Simulation summary

compound & symmetry & system & theory & remark & result \\
\hline
La2CrAl3 & No. 194 & manganese-for-chromium substitution (MnCr), 1/6 substitution & r2SCAN+rVV10 & - & near-Fermi-level density of states (DOS, window half-width ≈ 0.4 eV) 0.590 states/eV per atom; spin polarisation in the vicinity of the Fermi level 7.60 %; total spin moment per cell 20.05 Bohr magnetons; max. atomic spin moment ms 4.019 Bohr magnetons \\
La8P3NTe4 & R-3m & neutral La vacancy (next to 3 P and 3 Te), 32-atom cell, from the pure elements & PET-OMat-S (machine-learned potential) & - & formation energy E_f 3.56 eV \\
Li2SrAg2P2 & No. 166 & (10-11) face, 7.4 Å thick film & r²SCAN & - & surface energy σ 1.05 J/m² \\
VCrMnSi & No. 216 & (110) face, 8.0 Å thick film & LDA & doubtful & net magnetization 0.55 μB per atom \\